Simulation summary

Formula  Space group  Case  Theory  Volume [A^3/atom]
yttrium scandium gallium nitride YSc2GaN4  C2/m, monoclinic  -2.4% strain applied along the [001] axis  MACE-MPA-0 (machine-learned potential)  12.1
TiCo intermetallic  R-3m, rhombohedral  -  PET-OMat-S (machine-learned potential)  13.6